Simulation summary

According to DFT (PBEsol), the Hg recoil in GaAs under −2.5% strain has a ΔV_rel of the defect pair of -10.6 Å³.
According to PBEsol, SiO2: α-quartz with 1 B, 1 Na and 1 H added, and 1 O removed, in charge state +2, structure e2ba7c has an energy difference ΔE with respect to the starting configuration of 1.15 eV.
According to evGW0, LiCaH3 (lithium calcium hydride) (space group Pm-3m) has a calculated band-gap energy of 3.50 eV.
At the r2SCAN+rVV10 level, BrOY (space group Pmmn) shows a net magnetization of 0.00 μ_B/atom.
According to r2SCAN meta-GGA, TiNb4Sn2Si (space group I4/mcm) has a D_calc of 7.95 g/cc, an energy relative to the most stable decomposition products of -11 meV per atom, a cohesive energy of 5.65 eV atom⁻¹ and a DOS at E_F of 0.50 per eV per atom.
According to DFT (PBE), intermetallic Ca3Pb (space group Pm-3m) has a calculated band-gap energy of 0.00 eV.
At the r2SCAN meta-GGA level, VFeAs2 (space group Pmn21) shows an energy advantage of parallel spin alignment over the best alternative arrangement of 20 meV per magnetic atom.
According to r2SCAN meta-GGA, the (100) surface of intermetallic LiIr2Al (space group Fm-3m) has a work function of 3.68 eV.